DFT results

## GeZrO3 (P4mm)
GGA-PBEsol results
median energy of optical excitations: 6.080 eV

## Tl2RbAsF6 (Fm-3m, #225)
GGA-PBEsol results
median energy of optical excitations: 7.413 eV
reciprocal of the direction-averaged inverse hole effective mass: 1.431 m_0

## CdTiO3 (Pnma)
HSE06 hybrid DFT results
median energy of optical excitations: 6.944 eV

## Y2SiO5 (Pnma, #62)
r2SCAN meta-GGA results
median energy of optical excitations: 10.51 eV

## HfPtS3Te (P3m1), +1.5% uniaxial strain along [0001]
TPSS results
median energy of optical excitations: 2.814 eV

## Ga2Al4P5As (P3m1, #156), biaxially strained by -4.5% in the (0001) plane, cell otherwise fixed
r2SCAN meta-GGA results
median energy of optical excitations: 5.328 eV
energy difference ΔE with respect to the unstrained lattice: 64.33 meV per atom
average in-plane stress (tensile positive): -11.98 GPa

## CsAg2CdF5 (Immm, #71)
r2SCAN meta-GGA results
median energy of optical excitations: 11.09 eV

## pyrite-type GeN2 (Pa-3, #205), -3% uniaxial deformation along [111], cell otherwise fixed
GGA-PBEsol results
median energy of optical excitations: 8.191 eV
energy difference ΔE with respect to the unstrained lattice: 15.40 meV per atom
axial stress under uniaxial loading (tensile positive): -19.14 GPa

## CaPbC2O6 (R-3)
DFT-LDA results
median energy of optical excitations: 7.545 eV

## orthorhombic BaCu2Se2, biaxially strained by +3% in the (001) plane
r2SCAN meta-GGA results
median energy of optical excitations: 4.218 eV
energy difference ΔE with respect to the unstrained lattice: 12.08 meV per atom
average in-plane stress (tensile positive): 2.819 GPa

## RbBaP (F-43m, #216), at the lattice parameters of KBaP
WC results
median energy of optical excitations: 3.335 eV

## ordered Cd0.5Hg0.5Se0.75S0.25 (Pm, #6)
r2SCAN+rVV10 results
median energy of optical excitations: 3.537 eV